Computed values

Calculations on AlCpI2 adsorbed on Al/Co-terminated CoAl(110) with rev-vdW-DF2 (remark: this method missed its lab check; a bond is so stretched that an adsorbate may be little more than its pieces; close to its periodic image, so may depend on the cell's size) yield an adsorption energy (negative if bound) of -4.19 eV and a formation energy (against Al(s), CH4(g), HI(g) and H2(g)) of -0.31 eV.
With r²SCAN with spin–orbit coupling, we obtain for PdLaP in P6_3/mmc (r2SCAN lattice parameters and atomic positions) a mean Fermi velocity of 4.44 ×10⁵ m/s.
With rev-vdW-DF2, we obtain for CH2CNH adsorbed on the Cu (111) facet (remark: this method missed its lab check on binding energies) a harmonic free energy of adsorption at 10 Pa (200 °C) of 0.58 eV, a harmonic free energy of adsorption at 10 Pa (300 °C) of 0.85 eV and a harmonic free energy of adsorption at 10 Pa (400 °C) of 1.13 eV.
With r²SCAN+rVV10, we obtain for In substituting for W in free-standing monolayer 2H-WSe2 (remark: such values missed their lab check) a transition level above valence band (+1/0) of -0.08 eV, a transition level below conduction band (+1/0) of 1.78 eV, a transition level relative to the vacuum level (+1/0) of -5.42 eV, a transition level above valence band (0/-1) of 1.03 eV, a transition level below conduction band (0/-1) of 0.67 eV and a transition level relative to the vacuum level (0/-1) of -4.31 eV.
With LAK on r²SCAN geometries, we obtain for an O atom (bonded to 3 Ga at 1.83 to 2.04 Å) in Ga2O3 in the amorphous state (sample 3, generated by quenching, no defect introduced) (remark: such values missed their lab check; a learned potential made the glass) a quadrupole coupling C_Q of ¹⁷O of 5.63 MHz.
Calculations on aqueous [Mn(NH3)4(H2O)2]²⁺ (octahedral, sextet) with B3LYP-D4/C-PCM with no outer waters yield a highest harmonic wavenumber of 3836 cm-1.
With TASK, we obtain for interstitial H near the interface of pseudomorphic Si0.75Ge0.25 on Si(001) (4.1 Å into the Si from interface 1, bonded to 2 Si at charge +1, bonded to 1 Si at charge -1) (remark: one site in one model; a metastable level in HSE06; its depth differs with its charge; the same calculation in HSE06 missed its lab check) a transition level above valence band of Si0.75Ge0.25 (+1/0) of 0.47 eV.
With r²SCAN+rVV10, we obtain for charge-compensated La-doped tetragonal Hf0.5Zr0.5O2 (P42/nmc) with La on 6.25% of cation sites and vacancies on 1.56% of O sites (lattice-matched to the polar phase's (001) plane under -1% biaxial strain, own minimum-energy orientation, cation disorder from a single Hf15Zr15La2O63 SQS) an effective coordination number of O of 3.3 and a mean bond length of O of 2.143 Å.
With ωB97X-D3(BJ), we obtain for gaseous ZrCl3(StBu)⁻ (doublet, anion of: (tert-butanethiolato)trichlorozirconium) a Hirshfeld charge on the Zr atom of 0.34 e, a least positive Hirshfeld charge on one Cl atom of -0.34 e, a most positive Hirshfeld charge on one Cl atom of -0.32 e, a Hirshfeld charge on the tert-butanethiolato ligand of -0.35 e, a Hirshfeld spin population on the Zr atom of 0.77 and a lowest Hirshfeld spin population on one Cl atom of 0.04.
Calculations on a Si dangling bond (backed by two O and one Si) with added OH near the interface of SiO2 on Si0.75Ge0.25(110) strained to Si (z = 1.4 Å into amorphous SiO2, with z = 0 at interface 1) with DFT-HSE06 (remark: one site in one model; the site was built around H, so may be tight; a lower structure may be missing; not checked against measurements) yield a passivation reaction energy (negative if exothermic) exchanging atoms with O2 molecules and H2 molecules (Fermi level at mid-gap of Si0.75Ge0.25) of -4.98 eV and a passivation reaction energy (negative if exothermic) from H2O, releasing 1/2 H2 (Fermi level at mid-gap of Si0.75Ge0.25) of -2.37 eV.
Calculations on an adlayer of NH on Si-terminated PtSi(011) (axes b < a < c) (supercell area of 1.58 nm²) with optB88-vdW//rev-vdW-DF2 (remark: not checked against measurements; the surface itself rearranges; at best metastable in rev-vdW-DF2; lies above a mixture of thinner and denser layers in rev-vdW-DF2; may be far too high, as forms that rebuild the surface were set aside) yield a mean formation energy per adsorbate (12.7 per nm², against NH3(g) and H2(g)) of 0.35 eV.
Calculations on H2O + Si(OH)3(NHSiF3) → Si(OH)3(NH2) + SiF3(OH) (in water) (purely implicit solvation in pure water, undissociated molecules at 1 M) with ωB97M-V/SMD//B3LYP-D4 (remark: checked against only a few measurements) yield a Gibbs energy of reaction at 25 °C of -31.3 kJ/mol and an electronic energy of reaction of -13.3 kJ/mol.
Calculations on polar orthorhombic (Pca21) Hf0.5Zr0.5O2 with Ga on 6.25% of the cation sites and compensating vacancies on 1.56% of the O sites ((001) film, equibiaxial strain -2%, one SQS realization, cell contents Hf15Zr15Ga2O63) with r²SCAN+rVV10 yield a mean Born effective charge of Ga of 3.52 e, a mean Born effective charge of Hf of 5.21 e, a mean Born effective charge of Zr of 5.30 e and a mean Born effective charge of O of -2.62 e.
Calculations on full-Heusler Ni2HfSn in Fm-3m (r2SCAN structure) with r²SCAN + Boltzmann transport with a constant mean free path (remark: this method missed its lab check) yield an apparent carrier density from the size of the mean Hall coefficient at 295 K of 1.96 ×10²² cm⁻³ and a Hall mobility at 295 K per nm of mean free path of 2.34 cm²/(V s).
Calculations on an extra Rb atom in organosilicate glass (SiCOH) with CH2 as a quarter of its bridges (Fermi level at mid-gap) with DFT-r2SCAN (remark: not checked against measurements; the glass is a bond-switching model) yield a most stable charge state of 1 e.
With DFT-r2SCAN, we obtain for wurtzite GaN co-doped with Zn (16.7% of cation sites) and Ti (16.7% of cation sites) (single-domain (0001) epitaxial film, -2% biaxial strain, alloy modeled by one Ga32Zn8Ti8N48 SQS) (remark: not checked against measurements) a piezoelectric constant e33 of 0.52 C/m², a piezoelectric constant e31 of -0.56 C/m², a piezoelectric constant e15 of -0.30 C/m² and a piezoelectric constant e31,f of a clamped film of -0.73 C/m².
Calculations on HCl* → Cl* + H* on Al/Sc-terminated Al3Sc(111) with RPBE//rev-vdW-DF2 (remark: not checked against measurements) yield a reaction energy (each species adsorbed separately) of -1.61 eV.
With DFT-r2SCAN, we obtain for an O atom (bonded to 2 Ga and 2 Zn; 3.94 Å from the defect) at interstitial H (charge -1; as H on metal; nearest metals Ga at 1.6 Å, Ga at 2.1 Å, Ga at 2.9 Å, Zn at 3.1 Å and Zn at 3.2 Å) in non-crystalline Ga-Zn oxide of metal composition Ga:Zn = 2:1 (remark: such values missed their lab check; a learned potential made the glass; usually not the lowest form at this charge; includes a lasting rearrangement of the glass) a quadrupole coupling C_Q of ¹⁷O of -3.92 MHz and a field-gradient asymmetry η of 0.13.
Calculations on polar orthorhombic (Pca21) HfO2 with Ti on 12.5% of the cation sites ((001) film at -2% biaxial strain, one quasi-random Hf28Ti4O64 cell) with DFT-r2SCAN (remark: not checked against measurements) yield a computed band gap (counting any defect levels) of 3.3 eV.
Calculations on the neutral complex [TiO(H3SiO4)2(H2O)3] in water (distorted octahedral, singlet, ligand bound by 2 O, protonated at O ×6; ligand, in any protonation state: silicate) with B3LYP-D4/C-PCM with no outer waters yield a O-H bond length of the most positive H of 0.971 Å, a zero-point energy of 456.3 kJ/mol and a coordination number of Ti of 6.
Calculations on one CH4 molecule in amorphous SiCN:H with a hydrogen content of 21 at.% (simulation cell Si46N32C26H28) (most favorable site in one cell, center to nearest glass atom 2.16 Å before insertion, shortest contact after insertion 1.79 Å for H–H) with rev-vdW-DF2 on r²SCAN+rVV10 geometries (remark: not checked against measurements; the glass is a bond-switching model; for the intact gas, which may also react with the glass) yield a solution energy (from the free gas, negative if bound) of 0.30 eV.
Calculations on polar orthorhombic (space group No. 29) Hf0.5Zr0.5O2 co-substituted with La (3.12% of cation sites) and Al (3.12% of cation sites) plus compensating O-site vacancies (1.56% of O sites) (all stresses relaxed to zero, one SQS model Hf15Zr15LaAlO63, homogeneous (not domain-wall) switching with polar and spacer layers swapped) with r²SCAN+rVV10 (remark: not checked against measurements) yield an energy of the reversed state relative to the start, with the dopants left in place of 17.6 meV per formula unit and a spontaneous polarization (half the charge switched along c) of 47.5 μC/cm².
With ωB97M-V//ωB97X-D3(BJ), we obtain for the gas-phase reaction CH3C(O)OH + cyclo[OSiH2OSiH2] → CH3C(O)OSiH2OSiH2OH (second reactant: a molecular model of a siloxane ring of two Si; surface modeled: silica) a Eckart tunneling factor at the highest transition state (100 °C) of 1, a Eckart tunneling factor at the highest transition state (200 °C) of 1, a Eckart tunneling factor at the highest transition state (300 °C) of 1 and a Eckart tunneling factor at the highest transition state (400 °C) of 1.
Calculations on an O atom (bonded to 1 In, 2 Ga and 1 Zn; to 2 Ga and 1 Zn without the defect; 3.46 Å from the defect) at interstitial H (charge -1; as a hydroxyl; nearest metals Ga at 2.5 Å, In at 2.8 Å, Zn at 3.1 Å, Ga at 3.2 Å and Zn at 5.4 Å) in amorphous InGaZnO4 of low density (5.24 g/cm³) with LAK on r²SCAN geometries (remark: such values missed their lab check; a learned potential made the glass; it may ionize in a larger cell; metals trap two of the electrons, and in HSE06 such forms are almost never as stable as charge +1; includes a lasting rearrangement of the glass) yield a quadrupole coupling C_Q of ¹⁷O of -3.76 MHz.